Simulation summary

| compound | space group | case | theory | wavenumber of the lowest-lying optical phonon at the Brillouin zone centre (negative if imaginary) [1/cm] |
|---|---|---|---|---|
| Pt3Cu | Pmmm, No. 47 | at 10 GPa | PET-MAD-S 1.6 (machine-learned potential) | 83.50 |
| SiGe5 | I-4m2, No. 119 | at 3 GPa | GFN1-xTB (tight binding) | 54.20 |
| beta-PbO2 | P42/mnm | -1% uniaxial strain along [001] | PW91 | -97.62 |
| Ti4MoC2N3 | R3m, No. 160 | - | PET-MAD-S 1.6 (machine-learned potential) | 81.97 |